DFT results

Crystal  Space group  System  Theory  Remark  Energy relative to the P4/mmm phase [meV/atom]
Ba2ZrTiO6  P4mm  -  r²SCAN  -  0.00
tetragonal Ba2 Hf1 O6 Zr1  P4/mmm, #123  P4mm before relaxation  SCAN  doubtful: it includes the strain energy of another functional's geometry  -0.48